Computed values

Formula & Space group & System & Theory & Remark & Result \\
\hline
PbTe (lead monotelluride) & I4/mmm & - & r2SCAN+rVV10 & - & monolayer electron affinity 3.15 eV; monolayer thickness excluding van der Waals radii 3.26 angstrom; layer strain upon isolation from the bulk -0.3 %; center-to-center distance between adjacent layers in the bulk 6.83 angstrom; minimum interlayer atom–atom distance 3.83 angstrom \\
Ti2CTe2 & P-3m1 & - & r2SCAN+rVV10 & - & exfoliation energy 25.5 meV/Å^2; E_exf 48 meV/atom; N(EF) of the monolayer 0.94 per eV per atom; single-layer work function Φ 4.61 eV; monolayer thickness excluding van der Waals radii 6.30 angstrom \\
Zn0.938Cu0.062O & P63mc & randomly mixed alloy & DFT (r2SCAN) & - & volume 12 Å^3/atom \\
Ca2(Se2O5)(SeO3) & P-1 & Cl_O defect, 2i site at (0.25, 0.07, 0.96), under the growth conditions most favorable for the defect & r2SCAN with HSE06 band edges & - & midgap formation energy 2.04 eV \\
BeGeN2 & Pna21 & Sb_Ge defect & DD-RSH-CAM & - & E(+1/-1) - E_VBM 4.30 eV; E_CBM - E(+1/-1) 1.37 eV \\
CaCuSF & P4/nmm & V_S defect & DD-RSH-CAM & - & E(+2/+1) - E_VBM 1.05 eV; E_CBM - E(+2/+1) 2.77 eV; E(+1/0) - E_VBM 1.16 eV; E_CBM - E(+1/0) 2.66 eV; E(0/-1) - E_VBM 3.54 eV; E_CBM - E(0/-1) 0.28 eV \\
ferroelectric lithium metatantalate & R3c & W_Ta defect & DD-RSH-CAM & - & E(+1/0) - E_VBM 4.57 eV; E_CBM - E(+1/0) 2.11 eV; E(0/-1) - E_VBM 4.86 eV; E_CBM - E(0/-1) 1.82 eV; E(-1/-2) - E_VBM 5.23 eV; E_CBM - E(-1/-2) 1.45 eV \\
K3Cd2SbO6 & C2/m & Cd on K's site, site 2a at 0 0 0, in the growth that favours it most & r2SCAN with HSE06 band edges & further charges may be stable & formation energy E_f of the defect with charge +1 for a Fermi level at the top of the valence band -1.86 eV \\
Sr3W2O9 & C2/c & Nb on W's site & r2SCAN with HSE06 band edges & further charges may be stable & emission FWHM at 300 K for electron capture in charge state 0 0.74 eV \\
2H-MoTe2 & P63/mmc & Mo on Te's site & r2SCAN+rVV10 with HSE06 band edges & - & spectral width of the emission at T = 300 K (h⁺ capture, initial q = -1) 0.20 eV \\
UZr2S6 & P-31m & - & r2SCAN+rVV10 & - & exfoliation energy 16.8 meV/Å^2; E_exf 70 meV/atom; monolayer IP 5.46 eV \\
CaV2O6 (calcium metavanadate) & C2/m & migration of the Ca vacancy, ion charge: 2, path: the easiest & r2SCAN on a learned potential's paths & - & migration barrier 1.10 eV \\
YWB4(100) slab & Pbam & outermost layer B (out of YWB), subsurface B, YW (out of YWB), B, B, B, B, YWB, B, B, YWB and B & DFT (r2SCAN) & - & shift of the outer B atoms toward the vacuum, relative to the slab midplane -0.26 angstrom \\
Ba4TiSb4 & P42/nmc & Nb_Ti defect & hybrid DFT (HSE06) & - & E(+1/0) - E_VBM 0.92 eV; E_CBM - E(+1/0) 0.17 eV \\
MgZnSnF6(10-11) slab & P312 & outermost layer F, subsurface F and Zn, from the bulk band edges & DFT (r2SCAN) & - & valence band maximum below the vacuum level 6.9 eV \\
cubic cadmium(II) selenide & F-43m & V_Se defect & DD-RSH-CAM & - & E(+2/0) - E_VBM 1.60 eV; E_CBM - E(+2/0) 0.42 eV \\